Simulation summary

According to r2SCAN with spin-orbit coupling, 3R-silver cobalt oxide has a r²SCAN bandgap E$_{g}$ with SOC of 1.08 eV and a non-trivial energy gap calculated with r2SCAN of 0.00 eV.

According to r2SCAN with spin-orbit coupling, tungsten dioxydiiodide (Imm2) has a r²SCAN bandgap E$_{g}$ with SOC of 0.04 eV and a non-trivial energy gap calculated with r2SCAN of 0.00 eV.

At the r2SCAN with spin-orbit coupling level, the Na-Ag-Bi compound Na$_{5}$AgBi$_{2}$ (P-6m2) shows a r²SCAN bandgap E$_{g}$ with SOC of 0.32 eV and a non-trivial energy gap calculated with r2SCAN of 0.32 eV.

According to r2SCAN with spin-orbit coupling, In$_{3}$SbSe$_{2}$ (P3m1) has a r²SCAN bandgap E$_{g}$ with SOC of 0.00 eV and a non-trivial energy gap calculated with r2SCAN of 0.00 eV.

At the r2SCAN with spin-orbit coupling level, Na$_{2}$PdH$_{2}$ (sodium palladium hydride) (I4/mmm) shows a r²SCAN bandgap E$_{g}$ with SOC of 0.00 eV and a non-trivial energy gap calculated with r2SCAN of 0.00 eV.

At the r2SCAN with spin-orbit coupling level, Bi2PoSe2 (R-3m) shows a r²SCAN bandgap E$_{g}$ with SOC of 0.22 eV and a non-trivial energy gap calculated with r2SCAN of 0.00 eV.

At the r2SCAN with spin-orbit coupling level, RaPb2P2 (R-3m) shows a r²SCAN bandgap E$_{g}$ with SOC of 0.07 eV and a non-trivial energy gap calculated with r2SCAN of 0.00 eV.

According to r2SCAN with spin-orbit coupling, Tl$_{2}$HgSiTe$_{4}$ (I-42m) has a r²SCAN bandgap E$_{g}$ with SOC of 0.55 eV and a non-trivial energy gap calculated with r2SCAN of 0.00 eV.